DFT results

r2SCAN+U run on Mn3MoO6 in R-3 finished: net spin moment = 0.5 μ_B/atom